DFT results

Crystal	Space group	Case	Functional	Remark	Surface energy [J/m2]	experimental value
RaBe2O3	R3	(0001) surface	r²SCAN+rVV10	-	0.29	-
trigonal Pt2Pb3	#164	(01-12) facet	r²SCAN+rVV10	-	0.50	-
tetragonal LaNiSi	#129	(001) facet, spin-paired calculation	r²SCAN+rVV10	-	0.58	-
RbCu2Si	Cmmm	(001) surface	r²SCAN+rVV10	-	0.46	-
LaMgSi	Pnma	(102) surface	DFT-r2SCAN	perhaps lowered by a distortion	0.91	-
tetragonal TmCu2Si2	#139	(112) facet	DFT-r2SCAN	-	1.57	-
HgUO4	Cmmm	(010) surface	r²SCAN+rVV10	-	0.48	-
trigonal Ba2ThN2	#164	(11-21) facet	r²SCAN+rVV10	perhaps lowered by a distortion	0.53	-
hexagonal HfIrSn	#189	(11-21) facet	DFT-r2SCAN	-	1.38	-
anatase TiO2	I41/amd	(101) surface	DFT-r2SCAN	-	0.67	TiO2 (anatase, I41/amd): mean surface energy = 0.7 J/m²
hexagonal SmPdP	#194	(0001) facet	DFT-r2SCAN	-	1.53	-
orthorhombic dibarium silicide (Ba2Si)	#62	(210) facet	r²SCAN+rVV10	-	0.66	-
cubic Ra2RuH6	#225	(110) facet	r²SCAN+rVV10	-	0.71	-
tetragonal BaHo2PdO5	#127	(212) facet	DFT-r2SCAN	may be polar	1.53	-
monoclinic CsPt2P2	#12	(001) facet	DFT-r2SCAN	-	0.33	-
tetragonal CsRu4P3	#123	(001) facet	r²SCAN+rVV10	-	0.52	-